Simulation summary

wurtzite gallium nitride, Be_i–Mn_Ga pair, charge +2, spin 2, about Cs symmetry, nucleus: Ga with 4 N at 1.93 to 1.97 Å, 3.2 Å from the atom with the most spin, mean of 2 alike
functional: HSE06
remark: the isotropic part lacks core polarization
principal value of A(⁶⁹Ga) closest to zero: 15.8 MHz
gallium-69 hyperfine parameter along the principal axis of second-strongest coupling: 16.2 MHz
⁶⁹Ga A-tensor eigenvalue of largest magnitude: 19.6 MHz